crystal  space group  functional  result
SrCaAg2  Amm2  DFT (r2SCAN)  unscreened plasma energy of free electrons 4.52 eV; least unscreened plasma energy over polarisations 3.98 eV; lowest plasmon 4.40 eV; width of clear window above plasmon 0.00 eV; plasmonic quality −ε1/ε2 at 633 nm 1.0; sunlight absorbed by an opaque piece 32 %
CaPdAuBi  F-43m, No. 216  DFT (r2SCAN)  unscreened plasma energy of free electrons 4.30 eV; lowest plasmon 11.68 eV; plasmonic quality −ε1/ε2 at 633 nm 0.60; sunlight absorbed by an opaque piece 38 %; daylight through a 10 nm film 33 %; mean interband ε2 from 800 to 2500 nm 38